First-principles data

HfNb3O8 in Cmmm, +0.8% uniaxial strain along [100] / MACE-MPA-0 (machine-learned potential) / elastic strain energy: 0.726 meV atom⁻¹ / uniaxial stress (tension positive): 2.332 GPa
hexagonal CrSi2, -2.25% (0001) biaxial strain / PBE / elastic strain energy: 17.44 meV atom⁻¹ / average in-plane normal stress (+ tensile, − compressive): -10.58 GPa
SiGe in Amm2, -1.2% (100) biaxial strain / GFN1-xTB (tight binding) / elastic strain energy: 3.115 meV atom⁻¹ / average in-plane normal stress (+ tensile, − compressive): -1.802 GPa
BaPbSn2O6 in Amm2, -1.6% biaxial strain in the (001) plane / rev-vdW-DF2 / elastic strain energy: 7.234 meV atom⁻¹ / average in-plane normal stress (+ tensile, − compressive): -4.977 GPa
InAuO in Cmme, -1.5% (001) biaxial strain / MACE-MPA-0 (machine-learned potential) / elastic strain energy: 1.301 meV atom⁻¹ / average in-plane normal stress (+ tensile, − compressive): -0.649 GPa
TaN in I4_1md, -1.5% (110) biaxial strain, out-of-plane dimension fixed / PBE / elastic strain energy: 13.12 meV atom⁻¹ / average in-plane normal stress (+ tensile, − compressive): -13.34 GPa
Li2GaAlO4 in C2/m, +3% (001) biaxial strain, out-of-plane dimension fixed / PBEsol / elastic strain energy: 14.17 meV atom⁻¹ / average in-plane normal stress (+ tensile, − compressive): 8.227 GPa
LaRu3Si2 in P6/mmm, -2.4% biaxial strain in the (0001) plane / PBE / elastic strain energy: 13.96 meV atom⁻¹ / average in-plane normal stress (+ tensile, − compressive): -5.135 GPa